First-principles data

[LAK on r2SCAN geometries] a-InGaZnO4 at a low density of 5.24 g/cm³, O atom (bonded to 1 Ga and 3 Zn; 3.69 Å from the defect) at interstitial H (charge -1; as H on metal; nearest metals Ga at 1.5 Å, Ga at 2.8 Å, Zn at 3.0 Å, Ga at 3.1 Å and Zn at 3.7 Å) (remark: such values missed their lab check; a learned potential made the glass; usually not the lowest form at this charge): ¹⁷O quadrupolar coupling constant C_Q = 2.39 MHz